Simulation summary

Compound	Symmetry	Functional	Electron effective mass m* [m0]
NaTbP2S6	P-1	r²SCAN, without spin-orbit coupling, over all directions	1.14